Computed values

According to PET-OMat-S (machine-learned potential), orthorhombic Sr2BiTaO6 [Pmm2, No. 25] has an atomic volume of 17.4 A^3/atom.
According to AM05, KTlSnF6 [P3m1] has an atomic volume of 17.0 A^3/atom.
According to optB88-vdW, LiAlTe2 [R-3m] has an atomic volume of 25.1 A^3/atom.
According to DFT (PBEsol), monoclinic CuPdCo4Pt2 [P2/m, No. 10] has an atomic volume of 12.5 A^3/atom.